Calculated properties

At the GGA-PBEsol level, rhombohedral ordered Sc₀.₅In₀.₅N (R3̄m) (-0.75% (0001) biaxial strain) shows an energy relative to the unstrained cell of 1.913 meV/atom and a mean in-plane stress, positive in tension of -3.402 GPa. At the GGA-PBEsol level, LiZnPO4 (I-4) (-0.5% uniaxial strain along [100]) shows an energy relative to the unstrained cell of 0.051 meV/atom and a uniaxial stress, positive in tension of -0.276 GPa. According to optB88-vdW, hexagonal-diamond Ge (P63/mmc) (-1% uniaxial strain along [1-100]) has an energy relative to the unstrained cell of 0.733 meV/atom and a uniaxial stress, positive in tension of -1.041 GPa. At the r2SCAN meta-GGA level, tetragonal PbAgSeF (P4/nmm) (-1% (001) biaxial strain) shows an energy relative to the unstrained cell of 1.118 meV/atom and a mean in-plane stress, positive in tension of -0.899 GPa. According to GGA-PBEsol, trigonal PbBaBO₃Br (P3) (+1.2% (0001) biaxial strain) has an energy relative to the unstrained cell of 1.624 meV/atom and a mean in-plane stress, positive in tension of 0.967 GPa. According to HSE06 hybrid DFT, MgPtPd2 (P4/mmm) (-2% biaxial strain in the (001) plane) (remark: doubtful) has an energy relative to the unstrained cell of 5.323 meV/atom. At the r2SCAN meta-GGA level, trigonal ordered Ga₀.₇₅Al₀.₂₅As₀.₅Sb₀.₅ (P3m1) (-2% (112̄0) biaxial strain) shows an energy relative to the unstrained cell of 8.590 meV/atom and a mean in-plane stress, positive in tension of -2.753 GPa. At the r2SCAN meta-GGA level, orthorhombic CdCs₂S₂ (Ibam) (+1.6% (010) biaxial strain) shows an energy relative to the unstrained cell of 2.248 meV/atom and a mean in-plane stress, positive in tension of 0.623 GPa. At the AM05 level, hexagonal silicon dioxide (P6₃22) (+1.6% [0001] uniaxial strain) shows an energy relative to the unstrained cell of 2.616 meV/atom and a uniaxial stress, positive in tension of 3.448 GPa. According to r2SCAN+SOC, wolframite indium tantalate (-1% [010] uniaxial strain) has an energy relative to the unstrained cell of 0.649 meV/atom and a uniaxial stress, positive in tension of -1.721 GPa. At the GGA-PBEsol level, trigonal B₄P₃Sb (P3m1) (under uniaxial strain of +1% in the [11̄00] direction, other dimensions fixed) shows an energy relative to the unstrained cell of 1.201 meV/atom and a uniaxial stress, positive in tension of 3.090 GPa. According to PET-OMAD-S+D3(BJ) (machine-learned potential), rhombohedral indium monosulfide (R3̄m) (-1% (0001) biaxial strain) has an energy relative to the unstrained cell of 1.594 meV/atom and a mean in-plane stress, positive in tension of -1.029 GPa. According to vdW-DF-cx, 2H-tungsten disulphide (+1.5% [112̄0] uniaxial strain) has an energy relative to the unstrained cell of 2.786 meV/atom and a uniaxial stress, positive in tension of 3.322 GPa. According to DFT-LDA, trigonal Cd₂MgS₃ (P3̄m1) (+4.5% biaxial strain in (0001), no Poisson relaxation) has an energy relative to the unstrained cell of 43.47 meV/atom and a mean in-plane stress, positive in tension of 7.649 GPa. At the r2SCAN+SOC level, hexagonal SnHgYb (P6₃mc) (-1% (0001) biaxial strain) shows an energy relative to the unstrained cell of 1.822 meV/atom and a mean in-plane stress, positive in tension of -1.340 GPa. According to GFN1-xTB (tight binding), orthorhombic ordered Sn₀.₅Si₀.₁₂₅Ge₀.₃₇₅ (Pmm2) (+2.25% [001]/[100] shear strain) has an energy relative to the unstrained cell of 0.436 meV/atom and a shear stress of 0.393 GPa. At the GGA-PBEsol level, tetragonal ordered BeSn₀.₅Ge₀.₅As₂ (I4̄) (+2% biaxial strain in (001), no Poisson relaxation) shows an energy relative to the unstrained cell of 8.179 meV/atom and a mean in-plane stress, positive in tension of 3.027 GPa. According to PET-OMAD-S (machine-learned potential), trigonal Pt₉TiHf₂ (P3̄m1) (-2.25% biaxial strain in (0001), no Poisson relaxation) has an energy relative to the unstrained cell of 30.09 meV/atom and a mean in-plane stress, positive in tension of -14.96 GPa. At the rigid-ion Morse (force field) level, ilmenite-type nickel(II) titanate (-1% [0001] uniaxial strain) (remark: not the ground state) shows an energy relative to the unstrained cell of 0.834 meV/atom and a uniaxial stress, positive in tension of -2.575 GPa. At the PET-OMat-S (machine-learned potential) level, tetragonal B₃N₂P (I4̄m2) (+1.5% [100] uniaxial strain) shows an energy relative to the unstrained cell of 2.630 meV/atom and a uniaxial stress, positive in tension of 7.023 GPa. At the GGA-PBEsol level, cubic double perovskite strontium aluminum niobate (under uniaxial strain of +4.5% in the [111] direction, other dimensions fixed) shows an energy relative to the unstrained cell of 23.16 meV/atom and a uniaxial stress, positive in tension of 13.54 GPa. According to vdW-DF-cx, spinel cadmium indate (+1% [001] uniaxial strain) has an energy relative to the unstrained cell of 0.278 meV/atom and a uniaxial stress, positive in tension of 0.649 GPa. At the GGA-PBEsol level, hexagonal CdBaOPo (P6₃mc) (+2.25% (101̄0) biaxial strain) shows an energy relative to the unstrained cell of 4.943 meV/atom and a mean in-plane stress, positive in tension of 1.197 GPa. According to GGA-PBEsol, Na3Ag2AuF6 (C2/m) (+0.8% biaxial strain in the (001) plane) has an energy relative to the unstrained cell of 0.278 meV/atom and a mean in-plane stress, positive in tension of 0.369 GPa. At the SevenNet-0 (machine-learned potential) level, BeO (F-43m) (+2% biaxial strain in the (110) plane) shows an energy relative to the unstrained cell of 8.108 meV/atom and a mean in-plane stress, positive in tension of 8.831 GPa. According to CHGNet 0.3.0 (machine-learned potential), tetragonal ordered Ba₃In₀.₅Ga₀.₅O₅ (I4̄2m) (+1.5% (001) biaxial strain) has an energy relative to the unstrained cell of 1.898 meV/atom and a mean in-plane stress, positive in tension of 0.998 GPa. According to r2SCAN meta-GGA, trigonal BiTa₂K₃O₉ (P3̄m1) (+1.5% (0001) biaxial strain) has an energy relative to the unstrained cell of 5.980 meV/atom and a mean in-plane stress, positive in tension of 4.758 GPa. According to GFN1-xTB (tight binding), InN (F-43m) (-4.5% biaxial strain in the (110) plane, other dimensions held) has an energy relative to the unstrained cell of 43.23 meV/atom and a mean in-plane stress, positive in tension of -9.800 GPa. According to GGA-PBEsol, orthorhombic ordered Ga₀.₇₅Al₀.₂₅P₀.₂₅As₀.₇₅ (Pmm2) (+1.5% (001) biaxial strain) has an energy relative to the unstrained cell of 3.547 meV/atom and a mean in-plane stress, positive in tension of 1.687 GPa. According to HSE06 hybrid DFT, Cu2ZnSiS2Se2 (Fmm2) (-3% biaxial strain in the (001) plane, other dimensions held) (remark: doubtful: two programs disagree under PBEsol) has an energy relative to the unstrained cell of 19.39 meV/atom. At the LAK level, L12 InAg₃ (+1% [111] uniaxial strain) (remark: doubtful: the k-mesh, or the interpolation on it, may be too coarse) shows an energy relative to the unstrained cell of 0.036 meV/atom and a uniaxial stress, positive in tension of 0.284 GPa. At the PET-OMAD-S (machine-learned potential) level, lithium niobate-type zinc metagermanate (+1% [112̄0] uniaxial strain) shows an energy relative to the unstrained cell of 0.906 meV/atom and a uniaxial stress, positive in tension of 2.993 GPa.